DFT results

[r²SCAN on r²SCAN+rVV10 geometries] freestanding (001)-oriented HfO2 thin film 6 cation layers thick, cut from the ferroelectric orthorhombic Pca2_1 phase, polar axis c, 1×2 cell, with 2 × (OH⁻ added on the positive face and H⁺ added on the negative face), doped with 1 Ce for Hf per 52 Å² cell, dopants in the outermost cation layer at the polarization's positive face (remark: the same calculation in r2SCAN+rVV10 missed its lab check; includes a lasting rearrangement of the host with the dopants in the middle): segregation energy from the film's middle (negative if favorable) = -0.891 eV per Ce